r2SCAN gives P substituting for Al in w-AlN (charge-state-specific ground-state geometry) (remark: not checked against measurements) a lowest eigenvalue of the elastic dipole tensor in charge state 0 (positive for lattice expansion) of -0.5 eV, a second-largest principal component of the elastic dipole tensor for charge state 0 (positive if the defect expands the lattice) of -0.5 eV and a largest eigenvalue of the defect force-dipole tensor at charge 0 (positive when the defect expands the lattice) of 14.4 eV.
HSE06 predicts that the B-H pair (B(Si)–H(i)) in beta-Si3N4 (charge-state-specific ground-state geometry) (remark: the pair may not be bound; not checked against measurements) has a lowest eigenvalue of the elastic dipole tensor in charge state -2, with the Fermi level at the VBM (positive for lattice expansion) of -8.1 eV, an elastic dipole tensor, middle principal component, q = -2, EF at VBM, positive if the defect expands the lattice of -0.9 eV and a P_max(q = -2, EF = E_VBM), largest eigenvalue of the elastic dipole tensor (positive = expansion) of 6.3 eV.
DD-r²SCAN predicts that the B-B pair (B(C)–B(C)) in diamond (C) (charge-state-specific ground-state geometry) has a lowest eigenvalue of the elastic dipole tensor in charge state 0 (positive for lattice expansion) of 7.8 eV, a second-largest principal component of the elastic dipole tensor for charge state 0 (positive if the defect expands the lattice) of 15.3 eV and a largest eigenvalue of the defect force-dipole tensor at charge 0 (positive when the defect expands the lattice) of 15.3 eV.
r2SCAN predicts that an interstitial H atom in α-quartz GeO2 (at the lowest point of the migration energy curve) (remark: a rival form or path lies close; not checked against measurements) has a lowest eigenvalue of the elastic dipole tensor in charge state +1, with the Fermi level at the VBM (positive for lattice expansion) of -2.1 eV, an elastic dipole tensor, middle principal component, q = +1, EF at VBM, positive if the defect expands the lattice of 0.4 eV and a P_max(q = +1, EF = E_VBM), largest eigenvalue of the elastic dipole tensor (positive = expansion) of 2.1 eV.
DD-r²SCAN predicts that an As interstitial in CuAu-I ordered InGaAs2 (#115) (ordered alloy, ground-state structure in each charge state) (remark: not checked against measurements) has a lowest eigenvalue of the elastic dipole tensor in charge state +1, with the Fermi level at the VBM (positive for lattice expansion) of 6.5 eV, an elastic dipole tensor, middle principal component, q = +1, EF at VBM, positive if the defect expands the lattice of 11.1 eV and a P_max(q = +1, EF = E_VBM), largest eigenvalue of the elastic dipole tensor (positive = expansion) of 21.1 eV.
HSE06 gives the N-C pair (N(Si)–C(i)) in diamond cubic Si (#227) (charge-state-specific ground-state geometry) a lowest eigenvalue of the elastic dipole tensor in charge state -1, with the Fermi level at the VBM (positive for lattice expansion) of -24.8 eV, an elastic dipole tensor, middle principal component, q = -1, EF at VBM, positive if the defect expands the lattice of -14.1 eV and a P_max(q = -1, EF = E_VBM), largest eigenvalue of the elastic dipole tensor (positive = expansion) of -3.5 eV.
r2SCAN gives the Al-vacancy pair (Al(Hf)–Vac(O)) in HfZrO4 (#7) (ordered alloy, ground-state structure in each charge state) (remark: the supercell may bias an open shell's anisotropy; not checked against measurements) a lowest eigenvalue of the elastic dipole tensor in charge state 0 (positive for lattice expansion) of -16.1 eV, a second-largest principal component of the elastic dipole tensor for charge state 0 (positive if the defect expands the lattice) of -10.6 eV and a largest eigenvalue of the defect force-dipole tensor at charge 0 (positive when the defect expands the lattice) of -1.7 eV.
r2SCAN gives the F-F pair (F(N)–F(N)) in wurtzite GaN (charge-state-specific ground-state geometry) (remark: the pair may not be bound; not checked against measurements) a lowest eigenvalue of the elastic dipole tensor in charge state +4, with the Fermi level at the VBM (positive for lattice expansion) of 10.8 eV, an elastic dipole tensor, middle principal component, q = +4, EF at VBM, positive if the defect expands the lattice of 24.6 eV and a P_max(q = +4, EF = E_VBM), largest eigenvalue of the elastic dipole tensor (positive = expansion) of 26.2 eV.